Calculated properties

| Crystal | Space group | Case | Method | Remark | Result |
|---|---|---|---|---|---|
| the product complex of the gas-phase silylation InF3 + SiH2Cl2 → In(SiHCl2)F2 + HF | - | singlet | PBE0-D3(BJ)//ωB97X-D3(BJ) | not checked against measurements | enthalpy at 298 K relative to the separated reactants -74.6 kJ/mol |
| amorphous InGaZnO_x (In/Ga/Zn molar ratio 2/1/1) | - | In atom (bonded to 6 O; 3.67 Å from the defect) at an O vacancy (charge 0; the missing O was bonded to 1 In and 2 Ga; nearest metals In at 1.6 Å, Ga at 1.7 Å, Ga at 2.2 Å, Zn at 3.4 Å and Zn at 3.5 Å) | HSE06 on r2SCAN geometries | such values missed their lab check, which had only other elements; a learned potential made the glass | quadrupole coupling C_Q of ¹¹⁵In 121 MHz |
| diamond cubic Si | - | Au at a substitutional site paired with a Li interstitial defect, charge +1, spin 3/2, about C3v symmetry | hybrid DFT (HSE06) | the ground state is unsure | net spin on all the Au atoms 0.46 electrons; net spin on all the Li atoms 0.07 electrons; net spin on all the Si atoms 2.47 electrons |
| the reaction Si2Cl6* → SiCl2SiCl3* + Cl* on Si-terminated IrSi(011) (axes b < a < c) precovered with 5.1 F per nm² | - | 1.57 nm² cell | harmonic transition-state theory on r2SCAN+rVV10//rev-vdW-DF2 | the same calculation in rev-vdW-DF2 missed its lab check on clean surfaces' barriers; the saddle has no imaginary mode on a rigid slab; may be too fast, as any rise to the separated fragments isn't counted | log10 of the forward rate constant in s⁻¹ (200 °C) -4.0; log10 of the forward rate constant in s⁻¹ (300 °C) -1.3; log10 of the forward rate constant in s⁻¹ (400 °C) 0.6; log10 of the reaction probability per collision from the gas (300 °C, if the layer doesn't block it) -13.2 |
| reaction SiH2I2* → SiH2I* + I* on Si-terminated CoSi2(111) precovered with 0.7 iPr-dad per nm² | - | 1.49 nm² cell, iPr-dad: 1,4-diisopropyl-1,4-diazabutadiene | rev-vdW-DF2 | DFT didn't follow the whole path | Si-I distance in the transition state (breaking bond) 2.64 Å; magnitude of the transition state's imaginary frequency (rigid slab) 90 cm-1; net Bader charge on the adsorbate in the transition state -0.23 e; zero-point correction to the forward barrier -0.04 eV |
| interstitial hydrogen close to the interface between pseudomorphic Al0.5Ga0.5N and GaN(0001) | - | 2.7 Å into the GaN from interface 1, the Ga face, (0001), of GaN against Al0.5Ga0.5N, bonded to 1 N at charge +1, bonded to 3 Ga at charge -1 | hybrid DFT (HSE06) | one site in one model; a metastable level; its depth differs with its charge; this method missed its lab check; includes rebonding | vertical level above valence band of GaN (charge 0 to -1) 3.10 eV; relaxation energy after the vertical transition (charge 0 to -1) 1.11 eV; vertical level above valence band of GaN (charge -1 to 0) 1.07 eV; relaxation energy after the vertical transition (charge -1 to 0) 0.92 eV; mass-weighted displacement ΔQ between the charge states (0/-1) 3.4 amu^½ Å |
| hydroxyl-covered monoclinic ZrO2(001) with 7.5 bridged OH groups per nm² | - | band of the Zr-O stretch of OH bonded to two Zr (mixed with the bend of OH bonded to two Zr; one mode per cell) at the reacting site after the step O-H* + MoO2Cl2 → O-MoO2Cl* + HCl, 1.1 nm² cell | rev-vdW-DF2 | such values missed their lab check in r2SCAN+rVV10; the product may have lower forms; less sure, as it couples to atoms that were held | harmonic wavenumber 496 cm-1 |
| (101)-oriented alpha-cristobalite SiO2 with 4.9 Q3 Si-OH surface sites per nm² | - | band of the Si-O stretch of OH bonded to Si (mixed with the bend of OH bonded to Si; motion of the slab's own bonds; 5 modes per cell) at the reacting site before the step O-H* + GaMe3 → O-GaMe2* + CH4, 1.6 nm² cell | r2SCAN+rVV10 | - | mean length of the stretching bonds 1.630 Å; Cartesian force constant between the bond's two atoms (along the bond) 26.4 eV/Å²; share of the named motion in the band 51 % |
| amorphous ternary oxide containing indium and zinc in a mole ratio of 2 to 1 | - | In atom (bonded to 5 O; to 6 O without the defect; 2.44 Å from the defect) at an O vacancy holding one H (charge +1; as H on metal; the missing O was bonded to 4 In; nearest metals In at 1.9 Å, In at 2.1 Å, In at 2.4 Å, In at 2.6 Å and In at 3.3 Å) | LAK on r2SCAN geometries | such values missed their lab check, which had only other elements; a learned potential made the glass | quadrupole coupling C_Q of ¹¹⁵In 257 MHz |
| m-HfO2 | - | Mg atom occupying a Hf lattice site paired with a Ta atom occupying a Hf lattice site, charge 0, spin 1/2, about C1 symmetry, nucleus: Ta with 7 O at 1.88 to 2.27 Å, part of the defect, 3.72 Å from the atom with the most spin | PBEsol on HSE06 geometries | transition-metal guests' couplings missed their lab check; this charge is never the stable one; the isotropic part lacks core polarization | axial ¹⁸¹Ta hyperfine coupling b (A∥ = a + 2b) -0.21 MHz |
| α-PbO2-type TiO2 with 2 Y for Ti and 1 W for Ti in 16 formula units | - | lowest arrangement found, stress-free | DFT-PBEsol | the same calculation in r2SCAN+rVV10 missed its lab check; the rutile cell can't hold a distortion that may lower it; the α-PbO2-type cell is partly reconstructed; these methods wrongly put other TiO2 phases below rutile; the α-PbO2-type cell's phonons weren't tested | energy relative to the rutile phase -67.4 meV per formula unit |
| amorphous In-Ga-Zn oxide (In:Ga:Zn = 1:2:1) | - | Ga atom (neighbours O at 1.97, 1.99, 2.00 and 2.00 Å; H at 1.57 Å; nearest metal Ga at 2.99 Å; 1.57 Å from the defect) at interstitial H (charge -1; as H on metal; nearest metals Ga at 1.6 Å, Ga at 2.7 Å, Ga at 2.9 Å, Zn at 3.2 Å and Zn at 3.4 Å) | DFT (r2SCAN) | not checked against measurements; a learned potential made the glass; usually not the lowest form at this charge; without the cell's charged background, about 0.2 eV higher per unit of positive charge; with the core hole its sign may differ | initial-state Ga 1s binding-energy shift (relative to its element's mean in the defect-free film) 0.08 eV; initial-state Ga 1s binding-energy shift (relative to the same atom without the defect) -0.41 eV |
| bare RuO2(110) facet | - | reaction H2O → OH* + H* (dissociative adsorption), 1.18 nm² cell | r2SCAN+rVV10 | this method missed its lab check on barriers; r2SCAN+rVV10's magnetism here may be an artefact | activation barrier (from the adsorbed state) 0.12 eV; transition-state energy (relative to the separated reactants) -1.30 eV; reverse barrier 0.25 eV |
| 4H-CSi | P6_3mc | Ti atom occupying a Si lattice site paired with a N interstitial defect, 4H polytype, charge 0, spin 1/2, on the quasi-cubic site of Si, about Cs symmetry, nucleus: Si with 4 C at 1.85 to 1.90 Å, 4.14 Å from the atom with the most spin, mean of 2 alike | PBEsol on HSE06 geometries | the isotropic part lacks core polarization | isotropic ²⁹Si hyperfine coupling a -9.94 MHz; axial ²⁹Si hyperfine coupling b (A∥ = a + 2b) -1.55 MHz |
| amorphous InGaZnO_x (In/Ga/Zn molar ratio 2/3/1) | - | Ga atom (bonded to 4 O at 1.81 to 1.87 Å) (the 3rd highest in coupling of 3 such), defect-free, quenched sample 7 | LAK on r2SCAN geometries | such values missed their lab check; a learned potential made the glass; the sign means little, as η is near 1 | quadrupole coupling C_Q of ⁷¹Ga -10.8 MHz |
| theta-Al2O3 | - | F atom occupying an O lattice site paired with a F atom occupying an O lattice site, charge -1, spin 1/2, on the O site with 3 Al at a mean 1.83 Å and the O site with 3 Al at a mean 1.79 Å, about C1 symmetry, nucleus: Al with 2 O at 1.83 to 1.87 Å, 1 F at 1.98 Å and 1 Al at 2.46 Å, with the most spin | r2SCAN on HSE06 geometries | the sign means little, as η is near 1 | quadrupole coupling eQVzz/h of ²⁷Al 18.7 MHz |